Computed values

Within an independent-particle absorption spectrum (r2SCAN, shifted to HSE06's gap), rock-salt BaO [Fm-3m] is found to have a birefringence at 589 nm of 0.000, a refractive index at 589 nm of 1.97 and a calculated height of the onset of absorption above the band gap of 0.24 eV. Experiment gives it a refractive index of 1.9 (at 589 nm).
Within an independent-particle absorption spectrum (r2SCAN, shifted to HSE06's gap), triclinic Ga4Si3O8 [P-1] is found to have a birefringence at 589 nm of 1.084, a refractive index at 589 nm of 1.99 and a calculated height of the onset of absorption above the band gap of 0.17 eV.
orthorhombic K4CaZnSe4 [I222] was studied in an independent-particle absorption spectrum (r2SCAN, shifted to HSE06's gap), where its birefringence at 589 nm equals 0.080, its refractive index at 589 nm equals 2.07 and its calculated height of the onset of absorption above the band gap equals 0.17 eV.
orthorhombic LaSi2P6 [Cmc2_1] was studied in an independent-particle absorption spectrum (r2SCAN+rVV10, shifted to HSE06's gap), where its birefringence at 589 nm equals 0.219, its refractive index at 589 nm equals 3.88 and its calculated height of the onset of absorption above the band gap equals 0.08 eV.
Within an independent-particle absorption spectrum (r2SCAN, shifted to HSE06's gap), AgMoO2(AsO4) [P212121] is found to have a birefringence at 589 nm of 0.129, a refractive index at 589 nm of 2.18 and a calculated height of the onset of absorption above the band gap of 0.06 eV.
Within an independent-particle absorption spectrum (r2SCAN+rVV10, shifted to HSE06's gap), K2NiP2 [Cmcm] is found to have a birefringence at 589 nm of 1.407, a refractive index at 589 nm of 3.42 and a calculated height of the onset of absorption above the band gap of 0.28 eV.
Within an independent-particle absorption spectrum (r2SCAN, shifted to HSE06's gap), rhombohedral BaHf2SnO6 [R3m] is found to have a birefringence at 589 nm of 0.053, a refractive index at 589 nm of 2.21 and a calculated height of the onset of absorption above the band gap of 0.20 eV.
LiMoAsO6 [R3] was studied in an independent-particle absorption spectrum (r2SCAN, shifted to HSE06's gap), where its birefringence at 589 nm equals 0.003, its refractive index at 589 nm equals 2.57 and its calculated height of the onset of absorption above the band gap equals 0.53 eV.
Within an independent-particle absorption spectrum (r2SCAN+rVV10, shifted to HSE06's gap), tetragonal TeBr2Cl2 [I-42m] is found to have a birefringence at 589 nm of 0.191, a refractive index at 589 nm of 2.36 and a calculated height of the onset of absorption above the band gap of 0.04 eV.
Within an independent-particle absorption spectrum (r2SCAN+rVV10, shifted to HSE06's gap), triclinic K2Au2SnS4 [P-1] is found to have a birefringence at 589 nm of 0.152, a refractive index at 589 nm of 2.38 and a calculated height of the onset of absorption above the band gap of 0.47 eV.